Compound; Theory; Remark; Result
amorphous Sb31Si6Se57Te6; r²SCAN with HSE06's shift; "a learned potential made the glass; this method failed a lab check: Tauc gap, between like materials"; theoretical E_Tauc 1.45 eV
amorphous germanium-tellurium-selenium-sulfur (37 at.% Ge, 29 at.% Te, 28 at.% Se and 6 at.% S); DFT-r2SCAN; a learned potential made the glass; static k value 14.5
amorphous Ta10.2Zr8.9La7.9Si5.9O67.1; DFT-r2SCAN; a learned potential made the glass; static k value 18.0
amorphous Ge28Sb17Se55; DFT-r2SCAN; a learned potential made the glass; static k value 18.7
amorphous Zn19.2In12.6Sn10O58.2; DFT-r2SCAN; a learned potential made the glass; static k value 15.1
amorphous Hf15.2Y14Al7.8O63; r²SCAN+rVV10; a learned potential made the glass; "gravimetric density 6.833 g cm⁻³; elastic modulus (E) 140 GPa; average cation coordination number 6.16; average bond length d_avg 2.148 Å; formation energy -3.70 eV atom⁻¹"
amorphous gallium-germanium-tellurium-selenium (20 at.% Ga, 34 at.% Ge, 30 at.% Te and 16 at.% Se); r²SCAN with HSE06's shift; "a learned potential made the glass; this method failed a lab check: Tauc gap, between like materials"; theoretical E_Tauc 0.839 eV
amorphous arsenic-selenium (14 at.% As and 86 at.% Se); r²SCAN with HSE06's shift; "a learned potential made the glass; this method failed a lab check: Tauc gap, between like materials"; theoretical E_Tauc 1.48 eV
amorphous Si35.2Al3.9O29.8N31; DFT-r2SCAN; a learned potential made the glass; static k value 6.62
amorphous Si24.8Zr6.3P2O67; r²SCAN with HSE06's shift; a learned potential made the glass; "theoretical E_Tauc 6.06 eV; index of refraction at 633 nm 1.566"
amorphous Si57Sr24Al19 oxide; DFT-r2SCAN; a learned potential made the glass; static k value 6.84
amorphous Si35Al5.2O23.3N36.4; r²SCAN with HSE06's shift; a learned potential made the glass; "theoretical E_Tauc 5.07 eV; index of refraction at 633 nm 1.857"
amorphous Hf17.1Ta10.1Ti4.4O68.4; r²SCAN+rVV10; a learned potential made the glass; "gravimetric density 8.096 g cm⁻³; elastic modulus (E) 130 GPa; average cation coordination number 6.15; average bond length d_avg 2.047 Å; formation energy -3.42 eV atom⁻¹"
amorphous Pb18.2La12Te11.2O58.6; DFT-r2SCAN; a learned potential made the glass; static k value 15.5
amorphous Si92Mg8 oxynitride with 20% N; r²SCAN with HSE06's shift; a learned potential made the glass; "theoretical E_Tauc 6.10 eV; index of refraction at 633 nm 1.619"
amorphous Zr29.6La4.4O65.9; r²SCAN+rVV10; a learned potential made the glass; "gravimetric density 5.642 g cm⁻³; elastic modulus (E) 127 GPa; average cation coordination number 6.57; average bond length d_avg 2.186 Å; formation energy -3.69 eV atom⁻¹"